DFT results

Within ωB97M-V//r²SCAN+rVV10, HfCl₄ adsorbed on hydroxylated α-cristobalite SiO₂(101) with 4.9 single Si–OH groups per nm² (molecularly adsorbed at 0.61 per nm²) (remark: the same calculation in r2SCAN+rVV10 missed its lab check) is found to have an E_ads (negative for stable adsorption) of -1.26 eV. GaAs (F-43m) with Cd on 3.7% of the Ga sites (8.1×10²⁰ cm⁻³) (periodic array of neutral dopants, at the undoped r2SCAN lattice, no spin-orbit coupling) was studied in DFT-r2SCAN (remark: not checked against measurements), where its carrier group velocity at the Fermi surface divided by that of the pristine host band, corrected for the array's zone folding equals 0.97, its unfolded spectral weight at the Fermi level equals 84 %, its relative Cd weight in the band's Fermi-surface states equals 5.2 % and its projection of the pristine host band onto the atom the dopant replaces, at the Fermi surface equals 1.0 %. Within scalar-relativistic Hartree-Fock, the zinc–niobium neutral-atom pair in isolation (lowest-energy electronic solution found, vs. two non-interacting atoms) (remark: not checked against measurements) is found to have a V(r = 1.3 Å) of 39.38 eV, a V(r = 1.4 Å) of 27.18 eV, a V(r = 1.5 Å) of 19.09 eV, a V(r = 1.6 Å) of 13.41 eV, a V(r = 1.8 Å) of 6.651 eV and a V(r = 2 Å) of 3.350 eV. the gas-phase reaction InMe2(NH2) → InMe2 + NH2 was studied in PBE0-D3(BJ), where its In-N bond distance to the departing ligand in the reactant complex equals 2.024 Å, its overall Wiberg-Mayer bond order between the leaving ligand and the rest of the complex equals 0.97, its relaxed bond stiffness (inverse compliance) of the bond being cleaved equals 280 N/m, its q_Bader(leaving ligand) in the reactant equals -0.59 e and its bond snapping energy (electronic, unrelaxed fragments) equals 333 kJ mol⁻¹. Within RPBE//r²SCAN+rVV10, the etch step Cl2(g) → Cl (on the site's neighbour Si) + Cl (on the site's own Si), with the surface's Si-Si (the named bond) parted (the first reaction of Cl2 near the Si-Si dimer bond of (*O)(*Si)(*SiCl)SiCl; O inserted in one of its back bonds) on (2×1)-reconstructed Si(100) surface with each dimer atom capped by a single Cl (periodic slab with a lateral area of 1.18 nm²) (remark: not checked against measurements) is found to have an adsorption energy E_ads before reaction (negative = exothermic) of 0.12 eV and an energy of reaction (infinitely separated reactants to product) of -0.78 eV. Within RPBE//rev-vdW-DF2, CH₂CO on Ir(211) (remark: the same calculation in rev-vdW-DF2 missed its lab check) is found to have an adsorption energy (negative values indicate binding) of -1.55 eV and a reaction energy to form it from the gases CH₄, H₂O and H₂ of 2.40 eV. O_i defect in amorphous In-Zn oxide, cation ratio In:Zn = 1:1 (at a site where it rests at charge 0 as a peroxide ion, with O bonded to Zn at 1.97 Å, In at 2.33 Å, In at 2.40 Å, and O bonded to In at 2.17 Å, Zn at 2.35 Å, In at 2.38 Å) was studied in DD-PBE0 (remark: a learned potential made the glass; not checked against measurements, and a related check on crystals missed; one site in one model), where its E_CBM - E(0/2-) equals 0.75 eV and its E(0/2-) - E_VBM equals 1.86 eV. the elementary step W(CH₃)₃(CH)* + * → W(CH₃)₃* + CH* on W(110) was studied in RPBE//rev-vdW-DF2, where its barrier height from the adsorbed reactant to the transition state equals 0.70 eV.